| Formula | Space group | Method | Result |
|---|---|---|---|
| KEuCu2Te4 | P4mm, No. 99 | r2SCAN | cell volume per atom 27.6 Å3/atom |
| RbBa2IO6 | Fm-3m, No. 225 | AFQMC on the volume (against r2SCAN) | AFQMC volume correction -1.9 % |